Computed values

the aqueous equilibrium [Ta(C2O4)(OH)3(H2O)] + C2H2O4 ⇌ [TaO(C2HO4)(C2O4)(H2O)2] + H2O, ligand, in any protonation state: oxalate / r2SCAN-D4/SMD//B3LYP-D4 with no outer waters (remark: not checked against measurements, and ωB97M-V/SMD's mean absolute error on binding constants is 8.1 log units) / log10 of the equilibrium constant at 25 °C: -3.6
gaseous SiH3(vinyl), name: vinylsilane / B2GP-PLYP-D3(BJ)//ωB97X-D3(BJ) (remark: not checked against measurements) / vertical ionization energy: 10.34 eV / adiabatic ionization energy: 9.77 eV
Zr₅AgSb₃ (P6₃/mcm), r2SCAN structure / DFT-HSE06 / ballistic conductance per area (across the (0001) plane): 0.383 ×10¹⁵ S/m² / ballistic conductance per area (across the (10-10) plane): 0.203 ×10¹⁵ S/m² / ballistic conductance per area (across the (11-20) plane): 0.205 ×10¹⁵ S/m² / ballistic conductance per area (across the (10-11) plane): 0.335 ×10¹⁵ S/m²
pristine am-InGaZnO₄ surface, surface Ga atom (bonded to 3 O, and to Cl of the adsorbate; 1.1 Å below the adsorbate-free surface's top heavy atom) beside reacted SiCl4 (split into Cl3Si (on O and Zn) and Cl (on Ga)), coverage 0.86 per nm² / r2SCAN+rVV10 (remark: one small patch, and a learned potential made the glass; other products may be lower) / shortest bond length Ga-O: 1.81 Å / longest bond length Ga-O: 1.89 Å / bond length Ga-Cl (to the adsorbate): 2.13 Å